First-principles data

| compound | symmetry | functional | result | lab value |
|---|---|---|---|---|
| LiH2N | P42/ncm, no. 138 | PBE+D3(BJ) | density 1.369 g/cm³; nearest-neighbor distance averaged over all atoms 1.291 Å; a-axis lattice constant 3.564 Å; lattice parameter c 8.769 Å; minimum pair distance r_min around Li sites 2.069 Å | LiH2N (I-4): density 1.178 g/cm³ (290.65 K) |
| MgAl2O4 (magnesium aluminium oxide) | I4/mmm, no. 139 | r2SCAN | density 3.448 g/cm³; nearest-neighbor distance averaged over all atoms 1.752 Å; a-axis lattice constant 3.701 Å; lattice parameter c 10.01 Å; avg. 1NN shell distance (Al site) 1.678 Å | MgAl2O4 (spinel, Fd-3m): density 3.578 g/cm³ (71.7 wt% Al2O3) |